Computed values

r2SCAN+rVV10 gives MgPdZn2 (I4/mmm) a density ρ of 7.44 g/cm^3, a formation energy ΔEcp relative to the most competing phases of 18 meV per atom, an atomization energy per atom of 2.84 eV/atom and a N(EF) of 0.20 per eV per atom.
DFT (r2SCAN) gives Mn1 O1 Sb1 Sm1 (#129) (remark: 4f moments left out) a maximum on-site magnetic moment of 4.01 μB, a volume magnetization μ0M of 0.00 T and an energy gain of the FM state over the most stable alternative spin configuration of -348 meV per magnetic atom.
DFT (r2SCAN) predicts that a (100)-oriented surface of vuorelainenite (MnV2O4) has a surface formation energy of 1.37 J m⁻².
hybrid DFT (HSE06) predicts that Mg1 O5 Pb2 (#63) has a calculated minimum direct band gap of 1.76 eV and a calculated band gap in the presence of spin-orbit coupling of 1.46 eV.
DFT (r2SCAN) gives La6Rh3Au (P21/m) a lowest antisite pair formation energy of 0.44 eV.
r2SCANh gives Cd7 Sb16 Zr1 (#5) a heat of formation of -0.05 eV/atom.
DFT (r2SCAN) gives B2 AuZn a density ρ of 13.96 g/cm^3, a formation energy ΔEcp relative to the most competing phases of 10 meV per atom, an atomization energy per atom of 2.67 eV/atom and a N(EF) of 0.23 per eV per atom.
r2SCAN+rVV10, against HSE06's band edges gives Li(i) in S1 Se1 Si1 (#14) a donor energy level below the bottom of the conduction band of 0.91 eV and an energy separation between the deepest defect level and the nearest band edge of 0.91 eV.